Simulation summary

zircon-type VLuO4 by r²SCAN -> mass per unit volume 6.30 g/cm3, energy relative to competing phases -195 meV/atom, crystal binding energy relative to isolated atoms 6.64 eV/atom [experimental value: density = 6.23 g/cm³ (zircon type)]
cubic perovskite MgNaF3 by r²SCAN -> mass per unit volume 2.95 g/cm3, energy relative to competing phases 50 meV/atom, crystal binding energy relative to isolated atoms 4.55 eV/atom [experimental value: MgNaF3 (neighborite, Pnma): density = 3.03 g/cm³ (measured specific gravity)]
FeGeSi30 [P1] by r²SCAN -> mass per unit volume 2.51 g/cm3, energy relative to competing phases 107 meV/atom, crystal binding energy relative to isolated atoms 4.56 eV/atom
L10 ZnPd by r²SCAN+rVV10 -> mass per unit volume 10.38 g/cm3, energy relative to competing phases -71 meV/atom, crystal binding energy relative to isolated atoms 3.66 eV/atom, total DOS at the Fermi energy 0.20 per eV per atom
Nb4Na2O11 [R-3c, no. 167] by r²SCAN -> mass per unit volume 4.81 g/cm3, energy relative to competing phases 8 meV/atom, crystal binding energy relative to isolated atoms 6.29 eV/atom [experimental value: Nb4Na2O11 (C2/c): density = 4.75 g/cm³ (directly measured density)]
CoMn [P4/mmm, no. 123] by GGA-PBEsol -> mass per unit volume 9.05 g/cm3, energy relative to competing phases -42 meV/atom, total DOS at the Fermi energy 0.59 per eV per atom
Ga2BAs3 [Cmc21, no. 36] by r²SCAN -> mass per unit volume 5.39 g/cm3, energy relative to competing phases 89 meV/atom, crystal binding energy relative to isolated atoms 3.67 eV/atom
MoO3 [P212121, no. 19] by r²SCAN+U -> mass per unit volume 3.50 g/cm3, energy relative to competing phases 20 meV/atom [experimental value: MoO3 (Pnma): density = 4.7 g/cm³ (298 K)]
Be7C2N2 [Pmma, no. 51] by r²SCAN -> mass per unit volume 2.58 g/cm3, energy relative to competing phases 58 meV/atom, crystal binding energy relative to isolated atoms 5.33 eV/atom
La5Pb3O [I4/mcm] by r²SCAN -> mass per unit volume 7.77 g/cm3, energy relative to competing phases -12 meV/atom, crystal binding energy relative to isolated atoms 4.80 eV/atom, total DOS at the Fermi energy 0.41 per eV per atom
Y2Te3 [Ia-3, no. 206] by r²SCAN+rVV10 -> mass per unit volume 5.23 g/cm3, energy relative to competing phases 58 meV/atom, crystal binding energy relative to isolated atoms 4.87 eV/atom
Al2CdGeAs4 [I-4, no. 82] by r²SCAN+rVV10 -> mass per unit volume 4.71 g/cm3, energy relative to competing phases 31 meV/atom, crystal binding energy relative to isolated atoms 3.48 eV/atom
NiCa2F6 [P-3, no. 147] by r²SCAN+U+rVV10 -> mass per unit volume 4.14 g/cm3, energy relative to competing phases 29 meV/atom
GaIr2NiMg2 [Cmcm, no. 63] by r²SCAN -> mass per unit volume 10.30 g/cm3, energy relative to competing phases -9 meV/atom, crystal binding energy relative to isolated atoms 4.63 eV/atom, total DOS at the Fermi energy 0.47 per eV per atom
CuMg11Ni12O24 [C2/m] by r²SCAN+U -> mass per unit volume 5.34 g/cm3, energy relative to competing phases 14 meV/atom
Sn8Ru16Ta6Ti2Sr4K [I4/mmm, no. 139] by r²SCAN+rVV10 -> mass per unit volume 9.20 g/cm3, energy relative to competing phases 45 meV/atom
Ac2Ir2O7 [Fd-3m] by r²SCAN -> mass per unit volume 10.32 g/cm3, energy relative to competing phases 93 meV/atom, crystal binding energy relative to isolated atoms 5.87 eV/atom, total DOS at the Fermi energy 0.38 per eV per atom
ScNa2SbSe4 [R-3m, no. 166] by r²SCAN+rVV10 -> mass per unit volume 4.59 g/cm3, energy relative to competing phases 21 meV/atom, crystal binding energy relative to isolated atoms 3.79 eV/atom
Nb8BaO14 [P-3m1, no. 164] by r²SCAN -> mass per unit volume 6.46 g/cm3, energy relative to competing phases 63 meV/atom, crystal binding energy relative to isolated atoms 6.77 eV/atom, total DOS at the Fermi energy 0.30 per eV per atom
ScLuSr3O6 [Cmcm, no. 63] by r²SCAN -> mass per unit volume 5.58 g/cm3, energy relative to competing phases 81 meV/atom, crystal binding energy relative to isolated atoms 6.12 eV/atom
Re2W2Ta4O23 [R32, no. 155] by r²SCAN+rVV10 -> mass per unit volume 7.08 g/cm3, crystal binding energy relative to isolated atoms 6.69 eV/atom
V2MgO6 [Pbcn, no. 60] by r²SCAN+U -> mass per unit volume 3.08 g/cm3, energy relative to competing phases 8 meV/atom
CaBAsO5 [C2/c, no. 15] by r²SCAN -> mass per unit volume 4.49 g/cm3, energy relative to competing phases 155 meV/atom, crystal binding energy relative to isolated atoms 5.39 eV/atom [experimental value: CaBAsO5 (hexagonal): density = 3.7 g/cm³]
SnSi7 [I-42m] by r²SCAN+rVV10 -> mass per unit volume 3.04 g/cm3, energy relative to competing phases 59 meV/atom, crystal binding energy relative to isolated atoms 4.59 eV/atom